Computed values

Q: What does r2SCAN+rVV10 give for W(NtBu)2(NMe2)2 adsorbed on Si(100)-(2×1), with one F on each dimer atom (coverage 0.42 per nm², intact) (remark: not checked against measurements; at best metastable, as a reacted form is lower in r2SCAN+rVV10)?
A: The E_slab+ads − E_slab − E_ads,free is -1.00 eV.

Q: What does DD-r2SCAN give for the H_i–Ga_Si center in 4H-SiC (on the quasi-cubic site of Si, net spin 1 μB at charge -1 and 0 μB at charge -2) (remark: one charge is never the lowest (negative U); the pair isn't bound at some charges; such barriers missed their lab check, and real ones can be far lower)?
A: The classical e⁻ capture barrier (CCD curve crossing, q_initial = -1) is 0.29 eV, the Marcus barrier for electron capture in charge state -1 is 0.34 eV and the Marcus barrier for hole capture in charge state -2 is 0.34 eV.

Task: estimate the rev-vdW-DF2 result for an antiparallel bilayer of GaSe-type InS in AbbA AccA stacking (sites lettered from the bottom, anions in capitals) (remark: not checked against measurements).
Answer: E − E(AbbA BaaB) 83.16 meV per unit cell and vertical separation between the closest atomic planes of neighboring layers 3.676 Å

Task: estimate the r2SCAN+rVV10 result for the band of the Si-O stretch of OH bonded to Si (mixed with the bend of OH bonded to Hf and Si; motion of the slab's own bonds; 2 modes per cell) at the reacting site after the step Hf-O-H* + Zr(NMe2)4 → Hf-O-Zr(NMe2)3* + HNMe2 (earlier: HfCl4 binds at O-H and loses Cl as HCl, then H2O replaces the grafted group's Cl with OH, releasing HCl (three times)) on low-cristobalite SiO2(101) (single-silanol coverage: 4.9 nm⁻²) (1.6 nm² cell) (remark: such values missed their lab check in r2SCAN+rVV10; the product may have lower forms).
Answer: harmonic vibrational frequency (intensity-weighted average) 998 1/cm and harmonic vibrational frequency upon H-to-D isotopic substitution 930 1/cm

Q: What does hybrid DFT (HSE06) give for Nb_Zr in monoclinic ZrO2 (charge 0, spin 1/2, about C1 symmetry, nucleus: O with 1 Nb at 2.13 Å and 3 Zr at 2.16 to 2.27 Å, 2.13 Å from the atom with the most spin)?
A: The ¹⁷O A-tensor eigenvalue of smallest magnitude is 3.65 MHz, the ¹⁷O principal hyperfine coupling constant (middle by magnitude) is -4.60 MHz, the largest-magnitude principal value of the ¹⁷O hyperfine tensor is 5.09 MHz and the core contribution to the ¹⁷O Fermi contact term is 0.78 MHz.

Task: estimate the rev-vdW-DF2 result for Al(CH3)2F* → Al(CH3)F* + CH3* on Pt(111) (remark: this method puts whole depositions too far uphill; a bond is so stretched that an adsorbate may be little more than its pieces).
Answer: reaction energy with each species adsorbed separately -0.47 eV

Task: estimate the LAK on r2SCAN geometries result for anatase TiO2 (I41/amd) with a 3.12% H fraction on the O sublattice (1.8×10²¹ cm⁻³) (periodic array of neutral dopants, at the undoped r2SCAN lattice, no spin-orbit coupling) (remark: not checked against measurements).
Answer: ε_F − ε_c for the undoped host with a jellium background at matched electron concentration 0.438 eV

Task: estimate the DFT (r2SCAN) result for Zr_Sc in cubic Sc2O3 (charge +1, on the Sc site with 6 O at 2.08 to 2.16 Å) (remark: such values missed their lab check, which had only other elements).
Answer: Sc 2p ΔBE (initial state, defective minus perfect crystal, 6-atom average at 3.3 Å from the defect center) 0.29 eV and initial-state ΔBE(Sc 2p) vs. defect-free crystal (single atom at r = 3.8 Å from defect center) 0.23 eV